Simulation summary

Formula, Symmetry, Functional, Cell volume per atom [A^3/atom]
Cd2HgS2Se, No. 156, MACE-MPA-0 (machine-learned potential), 27.9